Computed values

When the etch step (*O)2Si(OH)2 + HCl(g) → (*O)2SiCl(OH) + H2O(g) (HCl replacing OH) on hydroxylated α-quartz SiO2(0001) surface with a geminal silanol density of 9.7 OH/nm² (1.44 nm² cell) is calculated with rev-vdW-DF2//r2SCAN+rVV10 (remark: not checked against measurements), the reactant adsorption energy before reaction (negative means binding) is -0.29 eV, the ΔE_rxn (separated reactants → separated products) is 0.48 eV, the reaction energy to the adsorbed products, referenced to the separated reactants, excluding desorption is -0.04 eV and the ΔE_des of the gaseous product is 0.52 eV. When a Ga atom (with a share of the trapped electrons; neighbours O at 1.77, 1.89, 1.90 and 1.92 Å; nearest metal Ga at 2.70 Å; 2.16 Å from the defect) at an O vacancy (charge 0; the missing O was bonded to 1 In, 2 Ga and 1 Zn; nearest metals Ga at 1.6 Å, In at 2.1 Å, Ga at 2.2 Å, Zn at 2.5 Å and Ga at 2.9 Å) in InGaZnO4 (amorphous, low density, 4.75 g/cm³) is calculated with r2SCAN (remark: such values missed their lab check; a learned potential made the glass), the NQCC C_Q for Ga-71 is -25.0 MHz and the electric-field-gradient (EFG) asymmetry η is 0.72.